DFT results

formula & symmetry & theory & remark & result \\
\hline
Ho3CrO6 & R-3 & Boltzmann equation in r2SCAN & without scattering by spins & κ_L anisotropy (max/min) at 300 K from the r²SCAN phonon BTE 1.24; lowest directional κ_L at 300 K (r2SCAN, phonon BTE) 11.12 W/mK; directionally averaged lattice thermal conductivity κ_L at 300 K from the r2SCAN phonon BTE 12.91 W/mK; average lattice thermal conductivity at 300 K for a grain size of 20 nm (r2SCAN) 2.8 W/mK \\
B20 RuGe & P213 & Boltzmann equation in r2SCAN & - & κ_L anisotropy (max/min) at 300 K from the r²SCAN phonon BTE 1.00; lowest directional κ_L at 300 K (r2SCAN, phonon BTE) 8.95 W/mK; mean phonon Γ/ω (r2SCAN, 300 K) 0.7 %; directionally averaged lattice thermal conductivity κ_L at 300 K from the r2SCAN phonon BTE 8.95 W/mK \\
Pb3SnO8 & Immm & Boltzmann equation in r2SCAN & without scattering by electrons & κ_L anisotropy (max/min) at 300 K from the r²SCAN phonon BTE 1.36; lowest directional κ_L at 300 K (r2SCAN, phonon BTE) 11.38 W/mK; average lattice thermal conductivity at 300 K (r2SCAN) 13.2 W/mK \\
Mn3PdS6 & R-3 & Boltzmann equation in r2SCAN & without scattering by electrons or spins; metallic, and in good metals electrons carry most of the heat; the lattice part leaves out scattering by electrons, so may be too high & κ_L anisotropy (max/min) at 300 K from the r²SCAN phonon BTE 1.70; lowest directional κ_L at 300 K (r2SCAN, phonon BTE) 2.02 W/mK; directionally averaged lattice thermal conductivity κ_L at 300 K from the r2SCAN phonon BTE 2.95 W/mK \\
monoclinic Zn3Se2S & Cc & Boltzmann equation in r2SCAN & - & κ_L anisotropy (max/min) at 300 K from the r²SCAN phonon BTE 1.14; lowest directional κ_L at 300 K (r2SCAN, phonon BTE) 13.69 W/mK; mean relative spectral width of the phonon modes at 300 K from Boltzmann transport theory at the r²SCAN level 1.22 %; directionally averaged lattice thermal conductivity κ_L at 300 K from the r2SCAN phonon BTE 14.55 W/mK \\
cubic ordered AlSb0.25As0.75 & P-43m & Boltzmann equation in r2SCAN+rVV10 & - & κ_L anisotropy (max/min) at 300 K from the r²SCAN phonon BTE 1.00; lowest directional κ_L at 300 K (r2SCAN, phonon BTE) 52.79 W/mK; mean relative phonon linewidth at 300 K (dispersion-corrected r2SCAN) 0.2 %; directionally averaged lattice thermal conductivity κ_L at 300 K from the r2SCAN phonon BTE 52.79 W/mK \\
orthorhombic Gd2SrO4 & Pnma & Boltzmann equation in r2SCAN & without scattering by spins & κ_L anisotropy (max/min) at 300 K from the r²SCAN phonon BTE 2.44; r2SCAN phonon thermal conductivity κ_ph in the direction of poorest heat conduction at 300 K 2.06 W/mK; directionally averaged lattice thermal conductivity κ_L at 300 K from the r2SCAN phonon BTE 3.08 W/mK \\
AgGe3Te4 & Pm & Boltzmann equation in r2SCAN & without scattering by electrons; metallic, and in good metals electrons carry most of the heat; the lattice part leaves out scattering by electrons, so may be too high & κ_L anisotropy (max/min) at 300 K from the r²SCAN phonon BTE 2.08; lowest directional κ_L at 300 K (r2SCAN, phonon BTE) 0.56 W/mK; average lattice thermal conductivity at 300 K (r2SCAN) 0.88 W/mK \\
monoclinic SnSc2Te4 & C2/m & Boltzmann equation in r2SCAN+rVV10 & without scattering by electrons & κ_L anisotropy (max/min) at 300 K from the r²SCAN phonon BTE 1.68; lowest directional κ_L at 300 K (r2SCAN, phonon BTE) 1.07 W/mK; directionally averaged lattice thermal conductivity κ_L at 300 K from the r2SCAN phonon BTE 1.38 W/mK \\
tetragonal BeCu2GeSe4 & I-42m & Boltzmann equation in r2SCAN & without scattering by electrons & κ_L anisotropy (max/min) at 300 K from the r²SCAN phonon BTE 1.25; lowest directional κ_L at 300 K (r2SCAN, phonon BTE) 7.19 W/mK; directionally averaged lattice thermal conductivity κ_L at 300 K from the r2SCAN phonon BTE 8.40 W/mK \\
monoclinic Sr3Se2S & Cc & Boltzmann equation in r2SCAN+rVV10 & - & κ_L anisotropy (max/min) at 300 K from the r²SCAN phonon BTE 1.13; lowest directional κ_L at 300 K (r2SCAN, phonon BTE) 2.24 W/mK; mean relative spectral width of the phonon modes at 300 K from Boltzmann transport theory at the r²SCAN level 2.02 %; average lattice thermal conductivity at 300 K (r2SCAN+rVV10) 2.42 W/mK \\
orthorhombic AlGd3O6 & Cmc21 & Boltzmann equation in r2SCAN & without scattering by spins & κ_L anisotropy (max/min) at 300 K from the r²SCAN phonon BTE 1.64; lowest directional κ_L at 300 K (r2SCAN, phonon BTE) 3.71 W/mK; directionally averaged lattice thermal conductivity κ_L at 300 K from the r2SCAN phonon BTE 4.79 W/mK; average lattice thermal conductivity at 300 K for a grain size of 20 nm (r2SCAN) 1.93 W/mK \\